First-principles data

Compound  Space group  Case  Method  Formation energy [eV/atom]  experimental value
ThZr5Ni2  Amm2  -  GGA-PBEsol  -0.22  -
PtGaAlO5  P-1  -  r²SCAN  -1.87  -
Y$_{2}$Si$_{5}$  P2$_{1}$/m, No. 11  -  r²SCAN  -0.48  -
Rh$_{2}$CoFe$_{3}$  P$\bar{3}$m1, No. 164  -  r²SCAN+rVV10  -0.20  -
Ti$_{2}$HfS$_{6}$  P$\bar{3}$1m, No. 162  -  rev-vdW-DF2  -1.46  -
Nb$_{2}$CS  Pmmn, No. 59  NM calculation  r²SCAN  -0.85  -
La$_{3}$BaO$_{3}$  P3m1, No. 156  -  r²SCAN  -2.50  -
Ni$_{2}$LaP$_{4}$  I4/mmm, No. 139  -  r²SCAN  -0.82  -
Al2RhSe5  Pm  -  r²SCAN+rVV10  -0.79  -
SnCa$_{2}$S$_{4}$  Fddd, No. 70  -  r²SCAN+rVV10  -1.55  -
Be$_{3}$P$_{2}$  I$\bar{4}$2d, No. 122  -  r²SCAN+rVV10  -0.33  -
BN  P6$_{3}$mc, No. 186  -  r²SCAN  -1.32  BN (hexagonal, P63/mmc): formation enthalpy -252.3 kJ/mol (298 K)
BiCuInSe4  R-3m  -  r²SCAN+rVV10  -0.46  -
VSnGa$_{2}$O$_{4}$  C2/m, No. 12  -  r²SCAN+U+rVV10  -1.75  -
MgBe3SiP4  P63mc  -  r²SCAN  -0.37  -
Bi2IrSe5  P-1  -  r²SCAN+rVV10  -0.37  -